According to HSE06, Sn replacing Zr (Sn_Zr) in ferroelectric orthorhombic ZrO2 has a distance from the Sn atom to its nearest neighbour, O (charge 0) of 2.02 Å, a displacement of the Sn atom from the lattice site (charge 0) of 0.08 Å, a distance from the Sn atom to its nearest neighbour, O (charge -2) of 2.19 Å and a displacement of the Sn atom from the lattice site (charge -2) of 0.15 Å.